DFT results

According to PBE, HfTiSe4 (space group P-4m2) has a density ρ of 6.579 g cm⁻³, a mean nearest-neighbour distance of 2.628 Å, a unit cell dimension a of 4.544 Å, a cell length c of 6.628 Å and a mean Se-site bond distance (CN = 2) of 2.628 Å.